Calculated properties

crystal & symmetry & functional & remark & result \\
\hline
Ag$_{2}$BiAlS$_{4}$ & Pmn2$_{1}$ & DFT-r2SCAN & signs depend on the cell's orientation & Pockels coefficient r$_{51}$ 5.43 pm/V; Pockels coefficient r$_{13}$ 2.16 pm/V; Pockels coefficient r$_{42}$ 1.80 pm/V; Pockels coefficient r$_{23}$ 1.43 pm/V; Pockels coefficient r$_{33}$ -0.35 pm/V \\
Nb3O7F & Cm & DFT-r2SCAN & signs depend on the cell's orientation & Pockels coefficient r$_{31}$ -0.18 pm/V; Pockels coefficient r$_{53}$ -0.16 pm/V; Pockels coefficient r$_{62}$ -0.09 pm/V; Pockels coefficient r$_{21}$ -0.01 pm/V \\
sulvanite (Cu$_{3}$VS$_{4}$) & - & DFT-r2SCAN & signs depend on the cell's orientation & Pockels coefficient r$_{41}$ 0.15 pm/V \\
PdP$_{2}$S$_{6}$ & C2 & r²SCAN and r²SCAN+rVV10 & signs depend on the cell's orientation & Pockels coefficient r$_{41}$ -0.21 pm/V; Pockels coefficient r$_{63}$ -0.05 pm/V \\
CaB5O7F3 & Cmc21 & DFT-r2SCAN & signs depend on the cell's orientation & Pockels coefficient r$_{51}$ 1.43 pm/V; Pockels coefficient r$_{13}$ 1.20 pm/V; Pockels coefficient r$_{33}$ -0.74 pm/V; Pockels coefficient r$_{42}$ -0.33 pm/V; Pockels coefficient r$_{23}$ -0.08 pm/V \\
Ga$_{2}$SiSe & I$\bar{4}$2d & DFT-r2SCAN & signs depend on the cell's orientation & Pockels coefficient r$_{63}$ 3.53 pm/V; Pockels coefficient r$_{41}$ 3.13 pm/V \\
BaSi7P10 & P1 & DFT-r2SCAN & signs depend on the cell's orientation & Pockels coefficient r$_{33}$ 1.70 pm/V; Pockels coefficient r$_{23}$ -1.62 pm/V; Pockels coefficient r$_{42}$ -1.62 pm/V; Pockels coefficient r$_{21}$ -1.19 pm/V; Pockels coefficient r$_{63}$ 0.99 pm/V; Pockels coefficient r$_{52}$ 0.87 pm/V \\
tolovkite (IrSbS) & - & DFT-r2SCAN & signs depend on the cell's orientation & Pockels coefficient r$_{41}$ 0.40 pm/V \\
Ag$_{3}$(SO$_{4}$)F & P$\bar{4}$3m & DFT-r2SCAN & signs depend on the cell's orientation & Pockels coefficient r$_{41}$ -0.41 pm/V \\
GaAl$_{2}$P$_{3}$ & Cc & DFT-r2SCAN & signs depend on the cell's orientation & Pockels coefficient r$_{23}$ -0.57 pm/V; Pockels coefficient r$_{13}$ -0.56 pm/V; Pockels coefficient r$_{31}$ -0.01 pm/V; Pockels coefficient r$_{53}$ 0.00 pm/V \\
HfZrRh$_{2}$Sb$_{2}$ & R3m & DFT-r2SCAN & signs depend on the cell's orientation & Pockels coefficient r$_{33}$ -0.26 pm/V; Pockels coefficient r$_{22}$ 0.20 pm/V; Pockels coefficient r$_{13}$ 0.15 pm/V; Pockels coefficient r$_{51}$ 0.14 pm/V \\
CuAu-I InAlAs$_{2}$ & - & r²SCAN and r²SCAN+rVV10 & signs depend on the cell's orientation & Pockels coefficient r$_{51}$ 1.89 pm/V; Pockels coefficient r$_{13}$ 1.49 pm/V \\
CaGeSe$_{2}$ & Pm & r²SCAN and r²SCAN+rVV10 & signs depend on the cell's orientation & Pockels coefficient r$_{62}$ -70.6 pm/V; Pockels coefficient r$_{33}$ 20.9 pm/V; Pockels coefficient r$_{11}$ -13.1 pm/V; Pockels coefficient r$_{21}$ -12.6 pm/V; Pockels coefficient r$_{31}$ 4.45 pm/V; Pockels coefficient r$_{13}$ -3.40 pm/V \\
half-Heusler TiIrAs & F$\bar{4}$3m & DFT-r2SCAN & signs depend on the cell's orientation & Pockels coefficient r$_{41}$ 1.35 pm/V \\
ZnIn2TeSe3 & P1 & r²SCAN and r²SCAN+rVV10 & signs depend on the cell's orientation & Pockels coefficient r$_{32}$ 0.57 pm/V; Pockels coefficient r$_{51}$ 0.55 pm/V; Pockels coefficient r$_{23}$ 0.53 pm/V; Pockels coefficient r$_{31}$ -0.37 pm/V; Pockels coefficient r$_{33}$ 0.28 pm/V; Pockels coefficient r$_{11}$ 0.25 pm/V \\
NaSbP$_{2}$S$_{6}$ & P2$_{1}$ & DFT-r2SCAN & signs depend on the cell's orientation & Pockels coefficient r$_{63}$ 1.83 pm/V; Pockels coefficient r$_{32}$ 0.91 pm/V \\